Simulation summary

(010)-oriented AsS5Sc6 surface (C2/m, #12), 16.5 Å film by rev-vdW-DF2 -> DOS within ~0.2 eV of EF 0.491 states/eV per atom
Cr3W, (110)-oriented film, about 8 Å thick, with Fe for the outermost Cr by DFT-PBEsol -> DOS within ~0.2 eV of EF 1.069 states/eV per atom, spin polarisation in the vicinity of the Fermi level 1.05 %, maximum site-projected spin moment 2.695 Bohr magnetons
Mg2Si (P4/nmm, #129) by DFT-HSE06 -> DOS within ~0.2 eV of EF 0.213 states/eV per atom
(11-20)-oriented Ir2O6Y surface (P-31m, #162), 7.8 Å film by DFT-PBEsol (remark: not the ground state) -> DOS within ~0.2 eV of EF 0.508 states/eV per atom, spin polarisation in the vicinity of the Fermi level 1.26 %
Ge2La2Sc, (100)-oriented film, about 8 Å thick (on the ordered crystal's own axes) by DFT-PBEsol -> DOS within ~0.2 eV of EF 1.286 states/eV per atom
Ga2RuSc6 (P-62m, #189) by DFT-PBEsol -> DOS within ~0.2 eV of EF 1.143 states/eV per atom
(110)-oriented Ag5Cu4 surface (I4/mmm, #139), 8.0 Å film by DFT-r2SCAN (remark: doubtful) -> DOS within ~0.2 eV of EF 0.313 states/eV per atom
Au2SiTe4, (101)-oriented film, about 10 Å thick (on the ordered crystal's own axes) by DFT-r2SCAN -> DOS within ~0.2 eV of EF 0.599 states/eV per atom
(100)-oriented NNb3 surface (Pnma, #62), 8.2 Å film by r2SCAN+SOC -> DOS within ~0.2 eV of EF 0.570 states/eV per atom
(11-20)-oriented AuNiSbSn surface (P3m1, #156), 4.1 Å film by DFT (LDA) -> DOS within ~0.2 eV of EF 0.618 states/eV per atom
(010)-oriented HfIn2 surface (Cmmm, #65), 6.7 Å film by DFT-PBEsol (remark: doubtful) -> DOS within ~0.2 eV of EF 0.503 states/eV per atom
Ti4CoCu3 (I4mm), (100) surface, 6.4 Å film by DFT-PBEsol -> DOS within ~0.2 eV of EF 0.911 states/eV per atom